Calculated properties

1. F₅HHfK₂ [Amm2]: HSE06 (remark: doubtful: it includes the strain energy of another functional's geometry) energy of mixing from K2HfH6 and K2HfF6 in the P-62m structure 9.314 meV/atom